{"compound": "Pb4Ca2Te2Se3S", "space_group": "#47", "method": "N12-SX", "median optical transition energy E_med [eV]": 3.581}
{"compound": "InAgMg2S4", "space_group": "#42", "method": "mTASK", "median optical transition energy E_med [eV]": 8.775}
{"compound": "ZnMgSn4O6", "space_group": "#6", "method": "DD-RSH-CAM", "median optical transition energy E_med [eV]": 5.203}
{"compound": "BeHg3S4", "space_group": "P-43m", "method": "HSE06+BSE", "median optical transition energy E_med [eV]": 4.180}
{"compound": "GaInSrS4", "space_group": "#23", "method": "r2SCAN meta-GGA", "median optical transition energy E_med [eV]": 6.490, "formation energy referenced to the I422 phases of SrIn2S4 and SrGa2S4 [meV per atom]": 2.866}
{"compound": "SrIn2O4", "space_group": "P21/m", "method": "GGA-PBEsol", "median optical transition energy E_med [eV]": 7.808}
{"compound": "NbTaAl2O8", "space_group": "#3", "method": "mBJ", "median optical transition energy E_med [eV]": 9.432}
{"compound": "SrTeV2O8", "space_group": "#12", "method": "r2SCAN meta-GGA", "median optical transition energy E_med [eV]": 5.888}
{"compound": "SnBaS3", "space_group": "#12", "method": "HSE06 hybrid DFT", "median optical transition energy E_med [eV]": 7.127}
{"compound": "RhPS", "space_group": "#198", "method": "GGA-PBEsol", "median optical transition energy E_med [eV]": 3.373}
{"compound": "InY3Zn2Ge2N8", "space_group": "#5", "method": "HSE06 hybrid DFT", "median optical transition energy E_med [eV]": 7.032}
{"compound": "Sr2TeSeV4O16", "space_group": "C2/m", "method": "SCAN0", "median optical transition energy E_med [eV]": 7.882}